potassium hexachlorotantalate(V) (KTaCl6) [F-43m] | DFT (r2SCAN) | formation energy -1.80 eV/atom
Zr2Ni2AlSb [P-4m2] | DFT (PBE) | formation energy -0.68 eV/atom
Li5MnO4 [Aea2] | DFT (r2SCAN) | formation energy -2.02 eV/atom
Tl2CaO2 [P-3m1] | r2SCAN+rVV10 | formation energy -1.74 eV/atom
NaMgP [P-62m] | r2SCAN+rVV10 | formation energy -0.65 eV/atom
double perovskite NaBa2ReO6 | r2SCAN+rVV10 | formation energy -2.61 eV/atom
BeB2C2 [P-3m1] | DFT (r2SCAN) | formation energy 0.04 eV/atom
Mn2SnOF4 [Imm2] | DFT (r2SCAN) | formation energy -2.41 eV/atom
CsCaCeF6 [F-43m] | r2SCAN+U | formation energy -3.99 eV/atom
Ca3Fe2O5Cl2 [I4/mmm] | DFT (r2SCAN) | formation energy -2.49 eV/atom
Li2Ba [P6/mmm] | DFT (r2SCAN) | formation energy 0.04 eV/atom
LaMo6Se6S2 [R-3] | DFT (PBE) | formation energy -0.83 eV/atom
TiP2 [P-62m] | DFT (r2SCAN) | formation energy -0.49 eV/atom
Th2N2Te [I4/mmm] | rev-vdW-DF2 | formation energy -1.92 eV/atom
NaTlSe2 [I-42d] | HSEsol | formation energy -0.64 eV/atom
MnCrS2 [C2/m] | DFT (r2SCAN) | formation energy -0.95 eV/atom
CsTlSe [F-43m] | hybrid DFT (HSE06) | formation energy -0.75 eV/atom
RbNaSn2O3 [R32] | r2SCAN+rVV10 | formation energy -1.60 eV/atom
MnPdF4 [P2] | r2SCAN+U | formation energy -2.18 eV/atom
RbInS2 [I-4m2] | DFT (r2SCAN) | formation energy -1.13 eV/atom
PtAlSb [F-43m] | DFT (r2SCAN) | formation energy -0.60 eV/atom
Dy2SiTe [R-3m] | DFT (PBEsol) | formation energy -1.12 eV/atom
BaSn3 [P63/mmc] | DFT (PBE) | formation energy -0.47 eV/atom [observed: formation enthalpy = -194.6 kJ/mol]
LuNi2Si [P63/mmc] | DFT (r2SCAN) | formation energy -0.73 eV/atom